{"compound": "orthorhombic LiGe2N3", "space_group": "No. 36", "method": "DFT (r2SCAN)", "lattice thermal conductivity along a at 300 K by the Boltzmann equation in r2SCAN [W/(m K)]": 42.02, "lattice thermal conductivity along b at 300 K by the Boltzmann equation in r2SCAN [W/(m K)]": 53.59, "lattice thermal conductivity along c at 300 K by the Boltzmann equation in r2SCAN [W/(m K)]": 61.88, "free path beyond which half of the heat is carried at 300 K by the Boltzmann equation in r2SCAN [nm]": 209.2, "mean lattice thermal conductivity with one isotope of each element at 300 K by the Boltzmann equation in r2SCAN [W/(m K)]": 58.53, "share of the heat-carrying phonons' scattering that is by four-phonon collisions at 300 K by the Boltzmann equation in r2SCAN [%]": 2.5}